First-principles data

Compound, Symmetry, System, Theory, Remark, Computed band gap [eV], measured
N8Si5Zr, R-3m, -, HSE06@PBE, -, 3.06, -
Se3Ta2, P2_1/m, -, DFT (PBE), -, 0.00, -
K3TaO8, I-42m, -, WC, -, 3.21, -
AlInN2, Cm, (001) in-plane biaxial strain of +1.5%, r2SCAN meta-GGA, -, 1.60, "Al0.5In0.5N (alloy, wurtzite, P63mc): optical gap 2.56 eV (film, sputtered on sapphire, degenerate n-type 10^20-10^21 cm-3, Burstein-Moss shifted)"
In2GeSiO7, Cm, +3.6% biaxial strain in the (001) plane, PBE+D3, -, 2.19, -
GeTe, P63/mmc, -, GLLB-SC, -, 0.59, "GeTe (amorphous): optical gap 0.52 eV (298 K, photon energy where absorption coefficient is 100 cm-1)"
CdS2Zn, P-4m2, under uniaxial strain of -1% in the [110] direction, HSE06 hybrid DFT, -, 2.34, -
half-Heusler CoMnSb, -, -, r2SCAN meta-GGA, doubtful, 0.00, -
γ-magnesium hydride, -, (001) in-plane biaxial strain of +2%, GW (G0W0@PBEsol), -, 5.51, -
AlGaN2, P3m1, "ordering with P3m1 symmetry, 33% of pairs unlike", HSE06 hybrid DFT, -, 4.08, -
Al3As2Sb, P3m1, -, DFT (PBE), -, 0.58, -
calcite-type scandium borate, R-3c, in the unit cell of InBO3, HSE06 hybrid DFT, -, 6.07, -